DFT results

When hexagonal ordered Na0.5Li0.5S (P63/mmc) is calculated with SevenNet-l3i5 (machine-learned potential), the elastic stiffness constant C44 is 7.81 GPa and the νH is 0.402.
When InGa (Aem2) (-1.2% uniaxial strain along [001]) is calculated with r²SCAN, the electronic density of states near the Fermi level (within about 0.2 eV) is 0.217 states/eV per atom, the strain energy per atom is 0.586 meV atom⁻¹ and the stress along the uniaxial loading direction (positive for tension) is -0.643 GPa.
When rhombohedral CoAl (R-3m) (FM ordering) is calculated with GGA-PBE, the magnetization M is 0.34 μ_B/atom.
When monoclinic YSc3InN5 (Cm) is calculated with PET-OMAD-S+D3(BJ) (machine-learned potential), the Voigt–Reuss–Hill shear modulus is 128.6 GPa, the E_VRH is 315.3 GPa, the νH is 0.226, the isotropic aggregate VP is 7.936 km s⁻¹, the transverse sound velocity vt of the polycrystalline aggregate is 4.723 km s⁻¹ and the Debye characteristic temperature from elastic data is 684.4 K.
We ran r²SCAN on In4P2AsSb (Cm) and found that its cell length a is 14.37 angstrom, its lattice constant b is 4.324 angstrom, its unit cell dimension c is 7.493 angstrom, its crystal density is 5.200 g/cc, its average nearest-neighbor distance is 2.604 angstrom and its β (conventional cell) is 99.99 deg.
We ran PET-OMat-S (machine-learned potential) on a two-dimensional crystal of GaSe and found that its in-plane ⟨Y2D⟩ is 63.53 N/m.
We ran HSE on trigonal ordered BiTe0.5Se0.5 (P3m1) (remark: doubtful: the step to a band edge, which was taken from another method's bands, may not hold here) and found that its theoretical band gap is 0.17 eV.
When orthorhombic CoPdSbAs (Pmm2) is calculated with GGA-PBEsol (remark: doubtful: two programs disagree under PBEsol), the electronic density of states near the Fermi level (within about 0.2 eV) is 0.589 states/eV per atom.
When tetragonal CsAgO (I4/mmm) (under biaxial strain of -2% in the (001) plane) is calculated with PET-MAD-S 1.6 (machine-learned potential), the wavenumber of the lowest-lying optical phonon at the Brillouin zone centre (negative if imaginary) is 29.69 cm⁻¹.
We ran SCAN on cubic Cu3As (Pm-3m) and found that its electronic density of states near the Fermi level (within about 0.2 eV) is 0.271 states/eV per atom.
We ran HSE06@PBE on CdZnTe2 (P-4m2) (-1% uniaxial strain along [100]) and found that its theoretical band gap is 1.66 eV.
We ran HSE06@PBE on monoclinic Ga3Se2S (Cm) and found that its theoretical band gap is 1.81 eV.
When Ti3InN4 (Pm-3m) is calculated with PBE+rVV10L, the bulk modulus is 245 GPa.
When 2H-WSe2 (P63/mmc) (under an applied pressure of 0.5 GPa) is calculated with PBE+D3(BJ), the wavenumber of the lowest-lying optical phonon at the Brillouin zone centre (negative if imaginary) is 27.89 cm⁻¹ and the orientationally averaged electronic relative permittivity εr,∞ is 13.22.
We ran MACE-MPA-0+D3(BJ) (machine-learned potential) on monoclinic SnZnO2 (P21/m) and found that its wavenumber of the lowest-lying optical phonon at the Brillouin zone centre (negative if imaginary) is 61.65 cm⁻¹.
When tetragonal Al4N2AsSb (P-42m) is calculated with PET-OMAD-S (machine-learned potential), the bulk modulus is 101 GPa.